First-principles data

crystal & symmetry & method & calculated direct band gap [eV] \\
\hline
orthorhombic Co$_2$(AsO$_4$)(OH) (cobalt(II) arsenate hydroxide) & Pnnm & r2SCAN+U & 2.55 \\